Calculated properties

When Li7SbSi2O10 (C2/m) is calculated with DFT (r2SCAN), the crystal density is 3.93 g cm⁻³, the formation energy with respect to competing phases is 84 meV/atom and the cohesive energy (E_coh) is 4.93 eV atom⁻¹.

When Co5U2B4 (Fmmm) is calculated with DFT (r2SCAN), the crystal density is 11.16 g cm⁻³, the formation energy with respect to competing phases is 39 meV/atom, the cohesive energy (E_coh) is 5.73 eV atom⁻¹ and the electronic density of states at the Fermi level N(E_F) is 0.61 per eV per atom.

When BiCs4SbCl12 (P4/mmm) is calculated with r2SCAN+rVV10, the crystal density is 3.83 g cm⁻³, the formation energy with respect to competing phases is -16 meV/atom and the cohesive energy (E_coh) is 3.08 eV atom⁻¹.

When FeCuF4 (C2/m) is calculated with DFT (r2SCAN), the crystal density is 4.59 g cm⁻³, the formation energy with respect to competing phases is 61 meV/atom, the cohesive energy (E_coh) is 4.16 eV atom⁻¹ and the electronic density of states at the Fermi level N(E_F) is 0.46 per eV per atom.

When K2LuReH6 (Fm-3m) is calculated with r2SCAN+rVV10, the crystal density is 6.08 g cm⁻³ and the cohesive energy (E_coh) is 2.95 eV atom⁻¹.

We ran DFT (PBE) on Zr2ScSi3 (P21/m) and found that its crystal density is 4.83 g cm⁻³, its formation energy with respect to competing phases is 11 meV/atom, its cohesive energy (E_coh) is 5.93 eV atom⁻¹ and its electronic density of states at the Fermi level N(E_F) is 0.48 per eV per atom.

When InLaF6 (C2) is calculated with DFT (r2SCAN), the crystal density is 5.91 g cm⁻³, the formation energy with respect to competing phases is 60 meV/atom and the cohesive energy (E_coh) is 5.05 eV atom⁻¹.

We ran DFT (r2SCAN) on Os7Ru2Ti6Ge5 (R3m) and found that its crystal density is 12.81 g cm⁻³, its formation energy with respect to competing phases is 83 meV/atom, its cohesive energy (E_coh) is 6.34 eV atom⁻¹ and its electronic density of states at the Fermi level N(E_F) is 0.15 per eV per atom.

When FeI3O9 (P63) is calculated with DFT (r2SCAN), the crystal density is 5.05 g cm⁻³, the formation energy with respect to competing phases is 30 meV/atom and the cohesive energy (E_coh) is 3.13 eV atom⁻¹. When FeI3O9 (phase not stated) is measured, the density is 4.8 g/cm³ (293 K).

We ran r2SCAN+U+rVV10 on FePdOCl3 (Pm) and found that its crystal density is 4.24 g cm⁻³ and its formation energy with respect to competing phases is 127 meV/atom.

When Li2CdSnS4 (Pmn21) is calculated with r2SCAN+rVV10, the crystal density is 3.45 g cm⁻³, the formation energy with respect to competing phases is -11 meV/atom and the cohesive energy (E_coh) is 3.55 eV atom⁻¹.

We ran r2SCAN+rVV10 on NbTl3Te4 (I-43m) and found that its crystal density is 7.13 g cm⁻³, its formation energy with respect to competing phases is 36 meV/atom and its cohesive energy (E_coh) is 3.36 eV atom⁻¹.